Calculated properties

Within optB88-vdW//rev-vdW-DF2, the dissociation of adsorbed CH3NH into adsorbed CH2NH and H on Mo(321) (remark: the same calculation in rev-vdW-DF2 missed its lab check) is found to have a forward activation barrier from the adsorbed reactant of 0.58 eV.